formula, system, functional, remark, minimum Se–Zr interatomic distance in charge state -2 [Å], "Δr(Se) from the lattice site, q = -2 [Å]", minimum Se–Zr interatomic distance in charge state -3 [Å], "Δr(Se) from the lattice site, q = -3 [Å]", minimum Se–Zr interatomic distance in charge state -4 [Å], "Δr(Se) from the lattice site, q = -4 [Å]"
polar orthorhombic ZrO₂, "Se on the O site, lattice site of multiplicity 4 and Wyckoff letter a, bonded to 3 Zr and 1 O, bond lengths averaging 2.23 Å", HSE, this charge state isn't settled, 2.49, 0.45, 2.48, 0.41, 2.50, 0.46